According to RPBE at r²SCAN's lattice, interstitial B in zinc-blende SiGe (F-43m) (an ordered alloy, charge -1, Cs symmetry, local vibrational mode: the 3rd highest of 5 found about its light atoms) (remark: the defect has a further local mode, which wasn't calculated; may depend on the cell's size and k-points) has a mode frequency (harmonic) of 492 1/cm.